{"formula": "Hf3TiN4", "sg": "Pm-3m", "case": "V substituting for Ti, 1 in 4", "xc": "LAK", "remark": "doubtful: it includes the strain energy of another functional's geometry", "substitution energy [eV]": 1.48}
{"formula": "Fe2TeSe", "sg": "R-3m", "case": "(11-20) surface, 3.6 Å thick", "xc": "PBEsol", "remark": "doubtful", "mean distance to the nearest neighbour [Å]": 2.266, "distance between the film's outermost nuclei [Å]": 2.722, "shortest distance between two atoms [Å]": 2.223}
{"formula": "VRuSi", "sg": "F-43m", "case": "(1 1 0) surface, 8.0 Å thick", "xc": "PBEsol", "mean distance to the nearest neighbour [Å]": 2.380, "distance between the film's outermost nuclei [Å]": 5.992, "shortest distance between two atoms [Å]": 2.329}
{"formula": "tetragonal BaNi2As2", "case": "(1 0 0) surface, 6.2 Å thick", "xc": "PBE", "work function [eV]": 3.41}
{"formula": "ZrTi4N5", "sg": "C2/m", "case": "(1 0 0) surface, 17.5 Å thick", "xc": "r2SCAN", "work function [eV]": 3.85}
{"formula": "K3B2Nb3O12", "sg": "P31m", "case": "Ba substituting for K, 1 in 6", "xc": "r2SCAN", "remark": "doubtful: two programs disagree under PBEsol", "lattice constant a [Å]": 8.851, "lattice constant c [Å]": 3.905}
{"formula": "10H-lead iodide", "sg": "P3m1", "case": "two-dimensional crystal, 2-layer-thick film", "xc": "PBE+D3(BJ)", "electron affinity [eV]": 3.82}
{"formula": "W3MoS4Te3Se", "sg": "Pm", "xc": "rev-vdW-DF2", "calculated band gap [eV]": 0.63}
{"formula": "NbGaC2", "sg": "P-3m1", "case": "(11-20) surface, 5.3 Å thick", "xc": "PBEsol", "surface energy [J/m2]": 1.88}
{"formula": "VCrH", "sg": "Cm", "xc": "PBE", "shortest distance between two atoms [Å]": 1.761}
{"formula": "W2S3Se", "sg": "Pmm2", "xc": "r2SCAN", "calculated widest gap near the Fermi level [eV]": 0.981, "calculated gap between filled and empty levels [eV]": 0.981}
{"formula": "CoCuAl2", "sg": "P4/mmm", "case": "(1 1 0) surface, 8.2 Å thick", "xc": "vdW-DF-cx", "magnetic moment [μB/atom]": 0.08}